Simulation summary

crystal, symmetry, method, average distance from Co to its 12 nearest neighbors [Å]
Co4NiAg3, Cmmm, PBEsol, 2.628